Calculated properties

crystal	space group	case	method	remark	maximum zone-center phonon frequency (no LO-TO splitting) [1/cm]
Y2ScInN4	P4/mmm	+1.5% biaxial strain in the (001) plane	DFT-PBEsol	without LO-TO splitting	501
MoCa$_{2}$O$_{5}$	C2, #5	under 9 GPa	PET-OMAD-S (machine-learned potential)	without LO-TO splitting	815
HgCd$_{3}$S$_{2}$Te$_{2}$	P3m1, #156	under 6 GPa	PET-MAD-S 1.6 (machine-learned potential)	without LO-TO splitting	304
V$_{2}$Ta Laves phase	Fd$\bar{3}$m, #227	biaxially strained by -0.8% in the (111) plane	HISS	without LO-TO splitting	304
Mg4SSe2Te	P-4m2	+1.6% uniaxial strain along [110], other dimensions held	DFT-r2SCAN	without LO-TO splitting	336
Al$_{6}$GaP$_{2}$As$_{5}$	R3m, #160	-	PET-OMat-S (machine-learned potential)	without LO-TO splitting	431
Rb2AgAuS2	P-6m2	-	DFT-PBEsol	without LO-TO splitting	216
Mn$_{4}$FeGe$_{3}$	P4/mmm, #123	-	DFT-r2SCAN	doubtful; without LO-TO splitting	241
Al2AsPSe6Te2	P1	on the lattice of Ga2AsPSe6Te2	DFT-PBEsol	without LO-TO splitting	402
CdAg$_{2}$GeSeTe$_{3}$	Cm, #8	uniaxial strain ε = +2% along [100]	MACE-MPA-0 (machine-learned potential)	without LO-TO splitting	198
Pt$_{2}$ScMgSr	I$\bar{4}$m2, #119	lattice fixed to that of SrMgTiPt$_{2}$	DFT-PBEsol	without LO-TO splitting	326
RhLaSi$_{3}$	I4mm, #107	-	PET-OMAD-S (machine-learned potential)	without LO-TO splitting	359